First-principles data

Au2ZnF8 in No. 14, In dopant on a Zn site, in the growth that favours it most by r2SCAN with HSE06 band edges -> formation energy with Fermi level in mid gap 0.41 eV
Al3BC3 in P63cm, C on B's site, site 4b at 1/3 2/3 0.26, in the growth that favours it most by r2SCAN with HSE06 band edges -> formation energy with Fermi level in mid gap 1.07 eV
2H-copper indium oxide, N dopant on an O site, in the growth that favours it most by r2SCAN with HSE06 band edges (remark: further charges may be stable) -> formation energy with Fermi level in mid gap 3.56 eV
orthorhombic silver aluminate, F dopant on an O site, site 4a at 0.12 0.17 0.44, in equilibrium with the phases into which the crystal would decompose by r2SCAN with HSE06 band edges -> formation energy with Fermi level in mid gap 0.86 eV